CsMn2SnBr8 (P-3) by r2SCAN+U+rVV10 → Mn-projected spin moment magnitude from a calculation with spin-orbit coupling 4.33 μB, Sn-projected spin moment magnitude from a calculation with spin-orbit coupling 0.20 μB, net spin moment μ_S from a spin-orbit calculation 9.01 μB per formula unit
Bi3Te2Se2 (C2/m) by r2SCAN+rVV10 → mean Bader atomic volume of bismuth 26.9 Å3, mean Bader atomic volume of tellurium 42.5 Å3, mean Bader atomic volume of selenium 35.6 Å3